HSE06 hybrid DFT run on Ca4Sn2TeSe5 (C2/m, no. 12) finished: energy of mixing from Ca2SnTe3 and Ca2SnSe3 in the P-3m1 structure = 24.28 meV/atom